DFT results

H interstitial in the interfacial region of HfO2 on Ga-terminated (001) GaAs (2.5 Å into the GaAs from interface 2, the lower cation-terminated (001) face of GaAs against HfO2, bonded to 1 As at charge +1, bonded to 1 Ga at charge -1) was studied in HSE06 hybrid DFT (remark: one site in one model), where its net spin magnetic moment in charge state +1 equals 0.00 Bohr magnetons, its H–As bond length, the shortest bond of the H atom, in charge state +1 equals 1.514 Å and its IAO charge of the H atom, charge state +1 equals 0.02 e.
Within PBEsol ΔSCF on r²SCAN+rVV10 geometries, a surface Ti atom (bonded to 6 O, and to O of the adsorbate; 3.9 Å below the adsorbate-free surface's top heavy atom) beside adsorbed atomic O on anatase TiO2(001) hydroxylated to 4.7 terminal OH groups/nm² (coverage 0.78 per nm²) (remark: the real surface's full reconstruction is left out; a bond of the surface opens; less sure for a transition metal in a compound) is found to have a ΔBE(Ti 2p3/2) vs. the substrate peak of -0.08 eV.